Calculated properties

compound & space group & functional & remark & result \\
\hline
trigonal TlAlPAs & P3m1 & r²SCAN & - & formation energy -0.23 eV per atom \\
cubic PdCu4Sb & F-43m & PET-OMAD-S (machine-learned potential) & without LO-TO splitting & highest zone-center phonon 328 cm⁻¹ \\